DFT results

Crystal	Symmetry	Theory	Remark	Heat of formation [eV per atom]
Fe₁₁Si₅	Pm-3m	MS-PBEl	doubtful: it includes the strain energy of another functional's geometry	-0.33